Calculated properties

Compound & Method & Remark & DH_298 (bond dissociation enthalpy) [kJ mol⁻¹] \\
\hline
gas-phase reaction TaCl2 → TaCl + Cl & r2SCAN-D4//PBE0-D3(BJ) & a ground state's spin is unsure; spin-orbit coupling is treated only roughly & 535.5 \\